adsorbate-free W (110) facet, surface W atom (bonded to H and 10 W, and to C and Al of the adsorbate; 0.2 Å above the adsorbate-free surface's top heavy atom) beside the adsorbed product of the step AlMe3 → AlMe2* + Me*, θ = 0.88 nm⁻² by RPBE ΔSCF on r2SCAN+rVV10 geometries (remark: its lab check passed, but had no case like this; the product may have lower forms) -> binding energy of the W 4f7/2 photoemission line (zero at the Fermi level, calibrated using one measured line) 31.45 eV, W 4f7/2 chemical shift referenced to the substrate's own W 4f7/2 line 0.06 eV